Simulation summary

- isolated slab with 6 metal-atom layers built from bulk P42/nmc ZrO2 in the (001) orientation, Miller indices referred to a 3.6 × 3.6 × 5.2 Å cell, 4 H2O adsorbed per 26 Å² surface cell on each side: r²SCAN+rVV10 (remark: not checked against measurements; it may have no barrier to the lower form; some molecules are loosely bound and turn easily; sensitive to the arrangement of H; only metastable) absolute difference in E_vac between the top and bottom surfaces 0.02 eV, IP − IP_bare (each from the bulk valence band edge and averaged over both faces) -0.59 eV